Q: What does r2SCAN+SOC give for CdSiP2 chalcopyrite?
A: The calculated lowest direct bandgap is 1.601 eV.
As measured, CdSiP2 (I-42d) has a smallest direct gap of 2.75 eV (chalcopyrite, 300 K, A, B, C transitions unresolved, electroreflectance).

Q: What does optB86b-vdW give for GeS in P3m1, no. 156 (remark: without LO-TO splitting)?
A: The ω_max(Γ) is 341 cm⁻¹.

Task: estimate the hybrid DFT (HSE06) result for RuPSe in P21/c, no. 14.
Answer: calculated lowest direct bandgap 1.501 eV

Q: What does MACE-MPA-0 (machine-learned potential) give for LaLu3Ag4O4 in I4mm, no. 107?
A: The maximum phonon frequency at Γ (simulation cell) is 556.3 cm⁻¹.

Q: What does DFT-PBEsol give for Sr2Ag2PAs in P-6m2, no. 187 (at 2 GPa)?
A: The lowest optical phonon frequency at Γ (imaginary shown as negative) is 57.03 cm⁻¹.

Q: What does PET-MAD-S 1.6 (machine-learned potential) give for Ti6AgAu in Pm-3, no. 200?
A: The G_H is 65.48 GPa, the modulus of elasticity (Hill average) is 167.2 GPa, the maximum phonon frequency at Γ (simulation cell) is 281.4 cm⁻¹, the mixing enthalpy with respect to Pm-3n Ti3Au and Pm-3n Ti3Ag is 0.468 meV atom⁻¹, the Poisson's ratio (Hill) is 0.277 and the isotropic aggregate V_P is 5.365 km/s.

Q: What does DFT (r2SCAN) give for W8NbMo in P-1 (-1.5% biaxial strain in the (001) plane)?
A: The lowest optical phonon frequency at Γ (imaginary shown as negative) is 140.6 cm⁻¹.

Task: estimate the DFT-PBEsol result for Ca2PtPd in Fm-3m, no. 225.
Answer: E_form -0.72 eV/atom

Task: estimate the MACE-MPA-0 (machine-learned potential) result for YHgO6I in P312, no. 149.
Answer: lowest optical phonon frequency at Γ (imaginary shown as negative) 30.18 cm⁻¹

Task: estimate the AM05 result for La2Zr2O7 in C2/m, no. 12.
Answer: calculated bandgap 4.32 eV

Task: estimate the MS1 result for NbVN2 in Pmc21.
Answer: density of states within about 0.2 eV of the Fermi energy 0.122 states/eV per atom

Q: What does hybrid DFT (HSE06) give for KRbSnCl6 in P3m1, no. 156?
A: The mean atomic volume is 31.1 Å^3/atom.

Task: estimate the MS-PBEl result for MoOBr2I2 in C2/m, no. 12 (+1.5% biaxial strain in the (001) plane, other dimensions held).
Answer: calculated bandgap 0.00 eV

Task: estimate the DFT (r2SCAN) result for Sn2InN in R-3m.
Answer: E_form 0.34 eV/atom

Task: estimate the DFT-PBEsol result for La2Pt4ZnAg3 in C222, no. 21 (-2% biaxial strain in the (100) plane).
Answer: density of states within about 0.2 eV of the Fermi energy 0.405 states/eV per atom, total energy per atom referenced to zero strain 9.698 meV atom⁻¹ and mean in-plane normal stress in the tension-positive convention -3.865 GPa

Q: What does SevenNet-l3i5 (machine-learned potential) give for Nb2CSb MAX phase?
A: The elastic stiffness coefficient c44 is 45.87 GPa, the Poisson's ratio (Hill) is 0.376, the isotropic aggregate V_P is 5.131 km/s, the transverse elastic wave velocity in the polycrystal is 2.288 km/s and the θ_D from elastic constants is 302.5 K.

Q: What does GLLB-SC give for ScAlN2 in P3m1, no. 156 (at 7.5 GPa)?
A: The calculated lowest direct bandgap is 5.787 eV.

Q: What does DFT (r2SCAN) give for CsAlSeS in Ama2, no. 40 (+1% uniaxial strain along [001])?
A: The mean atomic volume is 36.7 Å^3/atom.

Task: estimate the DFT-PBEsol result for GaB2As3 in P3m1, no. 156 (on the lattice of GaB2P3).
Answer: lowest optical phonon frequency at Γ (imaginary shown as negative) 51.15 cm⁻¹

Task: estimate the hybrid DFT (HSE06) result for Li2BaTiO4 in I-42m, no. 121.
Answer: calculated bandgap 6.08 eV

Q: What does HSE12 give for GaB2P3 in P3m1, no. 156?
A: The calculated lowest direct bandgap is 2.326 eV.

Q: What does DFT-PBEsol give for Y2Pd2O5 in P42/m, no. 84?
A: The incompressibility is 159 GPa.

Q: What does DFT (r2SCAN) give for Rb2CsIrO6 in Fm-3m, no. 225 (remark: doubtful: two programs disagree under PBEsol)?
A: The median of the optical transition energies is 2.016 eV.

Task: estimate the DFT-PBEsol result for BaPtF6 in R-3m, no. 166 (remark: without LO-TO splitting).
Answer: ω_max(Γ) 595 cm⁻¹